formula & space group & system & functional & result \\
\hline
monoclinic titanium tritelluride (TiTe$_{3}$) & P2$_{1}$/m & - & r²SCAN+D4 & magnetic moment 0.00 μB per atom \\
ZrTi5N6 & C2/m & - & r²SCAN & formation energy -1.91 eV per atom \\
triclinic Fe$_{13}$Si$_{2}$ & P$\bar{1}$ & - & r²SCAN & magnetic moment 2.17 μB per atom \\
hexagonal KZnAs & P6$_{3}$/mmc & (11$\bar{2}$3) surface plane & r²SCAN+rVV10 & surface energy 0.62 J/m² \\